DFT results

Q: What does DFT-PBEsol give for the neutral Moᵢ defect in MoP (space group P3m1, No. 156) (36-atom supercell, P-rich conditions)?
A: The E_f is 9.1 eV.

Q: What does PET-OMat-S (machine-learned potential) give for the neutral V_Hf defect (site 2 of 2) in Hf₄ZrC₅ (space group C2/m, No. 12) (30-atom supercell, elemental reference states)?
A: The E_f is 9.0 eV.

Q: What does DFT-PBE give for the neutral V_Ta defect in TaAl (space group P4/mmm, No. 123) (32-atom supercell, Ta-rich conditions)?
A: The E_f is 1.7 eV.

Task: estimate the RPBE result for the neutral Cuᵢ defect in Sn₃Ge₅ (space group Amm2, No. 38) (32-atom supercell, Ge-rich conditions) (remark: doubtful: it includes the strain energy of another functional's geometry).
Answer: E_f 1.7 eV